{"compound": "InGaZnO4 in a low-density amorphous state at 5.53 g/cm³", "system": "O atom (of a hydroxyl; neighbours Ga at 1.98 Å (which has 5 O), Zn at 2.04 Å (5 O), Ga at 2.26 Å (5 O); H at 0.967 Å; 0.97 Å from the defect) at interstitial H (charge +1; as a hydroxyl; nearest metals Zn at 2.4 Å, Ga at 2.6 Å, Ga at 2.6 Å, In at 3.1 Å and Zn at 3.2 Å)", "method": "LAK with a full core hole on r²SCAN geometries", "remark": "such values missed their lab check; a learned potential made the glass", "O K-edge XANES onset shift (same atom, with defect minus without) [eV]": 0.89, "ΔE_centroid (O K-edge XAS, relative to the same atom without the defect) [eV]": 0.69}